α-CsPbI3 [Pm-3m], at 1 GPa; GGA-PBE; cell parameter a: 6.276 angstrom; D_calc: 4.842 g/cm3; mean nearest-neighbour distance: 3.398 angstrom; shortest center-to-vertex distance in the I coordination polyhedron: 3.138 angstrom; distance from iodine to the furthest atom in its first coordination sphere: 3.138 angstrom; change in cell volume: -5.625 %; vs experimental value: CsPbI3 (cubic perovskite, Pm-3m) at ambient pressure: a = 6.289 Å